Calculated properties

[the study of a defect (r²SCAN, along one configuration coordinate)] Li2BaGeS4 in I-42m, P on S's site: Huang-Rhys factor of the defect = 13.6
[the study of a defect (r²SCAN, along one configuration coordinate)] anti-bixbyite Mg3N2, Li_Mg: Huang-Rhys factor of the defect = 6.6, width of the acceptor-related luminescence band at room temperature = 0.43 eV